Calculated properties

ReMoS4 [Cc, no. 9], two-dimensional structure, 2 layers
functional: LDA
workfunction: 4.52 eV

half-Heusler PtYSb (110), 13.8 Å film
functional: PBEsol
workfunction: 3.64 eV

Ta2NbV2C5 (001) [Immm, no. 71], 23.0 Å film
functional: PBEsol
workfunction: 4.22 eV

CoNiSi2 [Pmn21], (100) surface, 9.5 Å film
functional: PBE
workfunction: 4.68 eV

CoSi2, thin (111)-oriented layer, about 12 Å thick, with V for the outermost Si
functional: PBEsol
workfunction: 3.48 eV

SnCdAs2 (11-20) [R-3m, no. 166], 6.0 Å film
functional: PBEsol
workfunction: 4.52 eV

MnW3 (0001) [R-3m, no. 166], 4.5 Å film
functional: LDA
workfunction: 4.29 eV

fluorite-type TiH2 (111), 10.2 Å film
functional: LDA
workfunction: 4.64 eV